Formula; Symmetry; Theory; Remark; Energy of mixing from Ti3VO8 and Hf3VO8 in the C2/m structure [meV/atom]
Hf2TiVO8; P-1; AM05; doubtful: it includes the strain energy of another functional's geometry; 3.993
HfTi2VO8; P-1; PW91; doubtful: it includes the strain energy of another functional's geometry; 12.79